Simulation summary

Formula	Symmetry	System	Functional	Mean electron mass [m_e]
orthorhombic ZnSiN2	Pna21	at 15 GPa	r2SCAN meta-GGA	0.37
MgZr2O5	Cmcm	-	DFT (PBEsol)	1.46